Simulation summary

Calculations on K2Ag2ThS4 (C2/m) (-0.8% uniaxial strain along [100]) with PBEsol yield an average volume per atom of 24.2 Å³/atom.
With r2SCAN, we obtain for tetragonal AgBaFSe (No. 129) an average volume per atom of 22.5 Å³/atom.
With SG4, we obtain for rhombohedral BrFTl₂ (No. 166) an elastic stiffness coefficient c13 of 23.49 GPa, an elastic stiffness coefficient c33 of 30.30 GPa, an elastic stiffness coefficient c44 of 15.13 GPa, a ν_H of 0.377, a longitudinal sound velocity v_l (polycrystalline) of 2.159 km/s and an isotropic aggregate V_S of 0.960 km/s.
With rVV10, we obtain for trigonal Mn₂S₆Sn (No. 164) an elastic stiffness coefficient c44 of 10.25 GPa, a maximum spin magnetic moment on a single atom of 2.976 μ_B and a ν_H of 0.252.
Calculations on L12 Ni3Ge (Pm-3m) (-4.5% biaxial strain in the (111) plane, other dimensions held) with rSCAN yield a mean carrier speed at the Fermi energy of 1.705 10⁵ m/s.
Calculations on orthorhombic ordered In₀.₈Ga₀.₂As (No. 44) with HISS+SOC yield a computed E_g of 0.78 eV. Measurements on In0.8Ga0.2As (alloy, F-43m) find a band gap of 0.51 eV (film, 300 K, direct; epitaxial single crystal on (100) GaAs, n = 1e17-1e18 cm-3, electroreflectance).
Calculations on tetragonal NaO₄PV (No. 82) with LDA (remark: doubtful: it includes the strain energy of another functional's geometry) yield a formation energy of -2.19 eV atom⁻¹.
With r2SCAN, we obtain for Sn3Si6C (Cm) an average volume per atom of 21.9 Å³/atom.
With optB88-vdW, we obtain for orthorhombic Ga₅N₄Sb (No. 44) (on the lattice of Ga5N4As) a density of states N(E) averaged over approximately E_F ± 0.2 eV of 0.128 states/eV per atom.
With PET-OMat-S (machine-learned potential), we obtain for monoclinic AgBa₂Br₅ (No. 15) a shear modulus (VRH average) of 7.41 GPa, a Young's modulus (Voigt–Reuss–Hill average) of 19.79 GPa, a ν_H of 0.336, a longitudinal sound velocity v_l (polycrystalline) of 2.521 km/s, an isotropic aggregate V_S of 1.252 km/s and a Debye temperature (elastic) of 128.7 K.
With r2SCAN, we obtain for tetragonal AuTa₃Zn₂ (No. 123) (on the lattice of Ta3CuZn2) (remark: without LO-TO splitting) a highest Γ-point phonon frequency of 261 1/cm.
Calculations on Mg2C3 (C2/m) (-1.5% biaxial strain in the (100) plane) with HSE06 yield a largest C–ligand distance in the first coordination shell of 1.317 Å and a (100) out-of-plane strain of 1.575 %.
Calculations on hexagonal Cu₂W (No. 191) (on the lattice of TiCu2) with MACE-MPA-0 (machine-learned potential) yield a minimum optical phonon frequency ω_min at the Γ point (imaginary modes negative) of 105.6 1/cm.
With r2SCAN+SOC, we obtain for monoclinic Pt₂S₇Sn₂Te (No. 8) a hole effective mass (harmonic mean over directions) of 0.443 m_e.
Calculations on Fe2InGe (Fm-3m) with PBEsol (remark: not the ground state; without LO-TO splitting) yield a highest Γ-point phonon frequency of 224 1/cm.
With HSE06, we obtain for monoclinic AuBi₃Pt (No. 11) (on the lattice of NiAuBi3) a computed E_g of 0.00 eV.